We ran DFT (r2SCAN) on Sc3Ir2CuAl3 (P-62m, no. 189) and found that its resistivity × MFP, worst axis is 20.2 ×10⁻¹⁶ Ω m².

We ran DFT (r2SCAN) on AgZnGa6 (C2/m) and found that its resistivity × MFP, worst axis is 15.2 ×10⁻¹⁶ Ω m².

We ran DFT (r2SCAN) on Ca2Cu2Zn (Immm, no. 71) and found that its resistivity × MFP, worst axis is 21.1 ×10⁻¹⁶ Ω m².

We ran DFT (r2SCAN) on Zr4SnN2S (P-6m2, no. 187) and found that its resistivity × MFP, worst axis is 29.8 ×10⁻¹⁶ Ω m².

When LaTe (P63/mmc) is calculated with r2SCAN+rVV10, the resistivity × MFP, worst axis is 104 ×10⁻¹⁶ Ω m².

We ran DFT (r2SCAN) on VWSi4 (C2/m, no. 12) and found that its resistivity × MFP, worst axis is 25.6 ×10⁻¹⁶ Ω m².

We ran DFT (r2SCAN) on KPdF6 (R-3m, no. 166) and found that its resistivity × MFP, worst axis is 94.8 ×10⁻¹⁶ Ω m² and its current spin polarization is -100 %.

We ran DFT (r2SCAN) on FeRhPd (I4mm, no. 107) and found that its resistivity × MFP, worst axis is 16.1 ×10⁻¹⁶ Ω m² and its current spin polarization is 36 %.